DFT results

trigonal Zr<sub>3</sub>SSe<sub>3</sub>Te<sub>2</sub> (space group P3m1, #156) / r2SCAN+D3(BJ) / formation energy from the elements: -1.4 eV/atom
C4H4Br2 (space group P-1) / r2SCAN+D4 (remark: doubtful: it includes the strain energy of another functional's geometry) / formation energy from the elements: 0.0 eV/atom
AgAlS2 (space group R3m) / DFT (r2SCAN) / formation energy from the elements: -0.8 eV/atom
orthorhombic CaNiSi<sub>2</sub> (space group Cmmm, #65) / TM / formation energy from the elements: -0.6 eV/atom
WRhCoCu (space group F-43m) / DFT (r2SCAN) / formation energy from the elements: 0.1 eV/atom
tetragonal Pb<sub>4</sub>HgSe<sub>2</sub>Te<sub>3</sub> (space group I4mm, #107) / r2SCAN+rVV10 / formation energy from the elements: -0.4 eV/atom
cubic Sn<sub>3</sub>HgS<sub>4</sub> (space group P-43m, #215) / hybrid DFT (HSE06) / formation energy from the elements: -0.1 eV/atom
trigonal Hg<sub>2</sub>Zn<sub>6</sub>S<sub>7</sub>Se (space group P3m1, #156) / hybrid DFT (HSE06) (remark: doubtful: it includes the strain energy of another functional's geometry) / formation energy from the elements: -0.7 eV/atom
monoclinic Sr<sub>2</sub>ZnNSb (space group P2<sub>1</sub>/m, #11) / DFT (PBEsol) / formation energy from the elements: -0.8 eV/atom
tetragonal ScSbS (space group P4/nmm, #129) / hybrid DFT (HSE06) (remark: doubtful: it includes the strain energy of another functional's geometry) / formation energy from the elements: -1.2 eV/atom
tetragonal PtPd<sub>2</sub>Au (space group P4/mmm, #123) / DFT (r2SCAN) / formation energy from the elements: -0.1 eV/atom
Cr5Fe (space group Cmmm) / DFT (PBEsol) / formation energy from the elements: 0.1 eV/atom
triclinic C<sub>8</sub>H<sub>5</sub>IN<sub>2</sub>O<sub>6</sub> (space group P-1, #2) / DFT-LDA (remark: doubtful: it includes the strain energy of another functional's geometry) / formation energy from the elements: -0.3 eV/atom
tetragonal Ir<sub>4</sub>Cd<sub>3</sub>Si (space group I4/mmm, #139) / PET-MAD-S 1.6 (machine-learned potential) / formation energy from the elements: 0.1 eV/atom
tetragonal V<sub>2</sub>Al (space group I4/mcm, #140) / AM05 (remark: doubtful) / formation energy from the elements: 0.1 eV/atom
orthorhombic SrCrO<sub>4</sub> (space group Pnma, #62) / DFT (r2SCAN) / formation energy from the elements: -2.5 eV/atom; vs observed: SrCrO4 (monoclinic, P21/c): formation enthalpy -1435 kJ/mol, or -2.479 eV/atom
orthorhombic Rb<sub>2</sub>Ag<sub>2</sub>ZrSe<sub>4</sub> (space group C222, #21) / PET-MAD-S 1.6 (machine-learned potential) / formation energy from the elements: -1.2 eV/atom
monoclinic NiNb<sub>2</sub>S<sub>4</sub>Se<sub>2</sub> (space group C2/m, #12) / rVV10 / formation energy from the elements: -0.8 eV/atom
Cd3Mg3S2Te4 (space group Pm) / DFT (PBEsol) / formation energy from the elements: -0.7 eV/atom
In3Se2S (space group Immm) / DFT (PBEsol) / formation energy from the elements: -0.4 eV/atom
Nb2N (space group P42/mnm) / MACE-MPA-0 (machine-learned potential) / formation energy from the elements: -0.8 eV/atom; vs observed: Nb2N (phase not stated): formation enthalpy -59.9 kcal/mol (298 K)
rhombohedral As<sub>2</sub>SeTe<sub>2</sub> (space group R-3m, #166) / rVV10 / formation energy from the elements: -0.1 eV/atom
hexagonal Co<sub>3</sub>Ru (space group P-6m2, #187) / DFT (PBEsol) / formation energy from the elements: 0.1 eV/atom
FeIr2Al3 (space group P4/mmm) / DFT (PBEsol) / formation energy from the elements: -0.8 eV/atom
rhombohedral ZnInPTe (space group R3m, #160) / RPA@r2SCAN / formation energy from the elements: -0.4 eV/atom
trigonal HfSnSe<sub>2</sub>Te<sub>2</sub> (space group P3m1, #156) / DFT-LDA (remark: doubtful: it includes the strain energy of another functional's geometry) / formation energy from the elements: -0.6 eV/atom
monoclinic Cu<sub>2</sub>HgSiS<sub>3</sub>Se (space group Cm, #8) / hybrid DFT (HSE06) / formation energy from the elements: -0.5 eV/atom
rhombohedral MgCd<sub>6</sub>Se<sub>5</sub>Te<sub>2</sub> (space group R3m, #160) / DFT (PBEsol) / formation energy from the elements: -0.6 eV/atom
hexagonal LaFe<sub>2</sub>Si (space group P6<sub>3</sub>/mmc, #194) / DFT (r2SCAN) / formation energy from the elements: -0.2 eV/atom
triclinic Ba<sub>4</sub>Ge<sub>2</sub>N<sub>4</sub>Br<sub>2</sub>ICl (space group P1, #1) / DFT (r2SCAN) / formation energy from the elements: -1.3 eV/atom
tetragonal Pb<sub>2</sub>ZnSSe<sub>2</sub> (space group I4mm, #107) / PET-OMAD-S (machine-learned potential) / formation energy from the elements: -0.4 eV/atom
rhombohedral Ru<sub>2</sub>HfVN<sub>4</sub> (space group R3m, #160) / PET-OMat-S (machine-learned potential) / formation energy from the elements: -0.4 eV/atom